## amorphous Hf2Si2O5N2, reaction Hf-O + H2 → Hf-H + H-O of one molecule with one Hf-O bond, at one 2.11 Å bond picked as typical, with the attacked Hf bonded to 4 O and 2 N, and the leaving O to 1 Si and 2 Hf at angles of 97° and 100° to the bond, with the molecule beside it, before it reacts
r2SCAN+rVV10 results
remark: a learned potential made the glass; other bonds change too
distance from the attacked Hf to the leaving O: 2.12 Å
distance from the attacked Hf to the molecule's attacking H: 3.69 Å
distance from the molecule's attacking H to the transferred H: 0.76 Å
distance from the leaving O to the transferred H: 3.61 Å